Calculated properties

Calculations on K$_2$ReCl$_3$Br$_3$ in R3m, No. 160 with DFT-PBEsol (remark: doubtful: it includes the strain energy of another functional's geometry) yield a formation energy from the elements of -1.19 eV/atom.